Computed values

crystal, case, functional, result
gaseous Se(CF3)2, name: bis(trifluoromethyl)selenium, ωB97M-V//ωB97X-D3(BJ), Se 4p contribution to the orbital from which the electron is removed in vertical ionisation 91 %; F 2p contribution to the orbital from which the electron is removed in vertical ionisation 6 %; RMS radius of the orbital vacated by vertical ionization 1.4 Å
gaseous SeCl(SH), name: chloro(sulfanyl)selenium, ωB97M-V//ωB97X-D3(BJ), Se 4p contribution to the orbital from which the electron is removed in vertical ionisation 73 %; Cl 3p contribution to the orbital from which the electron is removed in vertical ionisation 20 %; RMS radius of the orbital vacated by vertical ionization 1.7 Å
gaseous SeMe(CF3), name: methyl(trifluoromethyl)selenium, ωB97M-V//ωB97X-D3(BJ), Se 4p contribution to the orbital from which the electron is removed in vertical ionisation 91 %; RMS radius of the orbital vacated by vertical ionization 1.5 Å
gaseous SeH(OiPr), name: hydrido(isopropoxo)selenium, ωB97M-V//ωB97X-D3(BJ), Se 4p contribution to the orbital from which the electron is removed in vertical ionisation 89 %; O 2p contribution to the orbital from which the electron is removed in vertical ionisation 7 %; RMS radius of the orbital vacated by vertical ionization 1.5 Å
gaseous SeMeBr, name: bromo(methyl)selenium, ωB97M-V//ωB97X-D3(BJ), Se 4p contribution to the orbital from which the electron is removed in vertical ionisation 77 %; Br 4p contribution to the orbital from which the electron is removed in vertical ionisation 19 %; RMS radius of the orbital vacated by vertical ionization 1.7 Å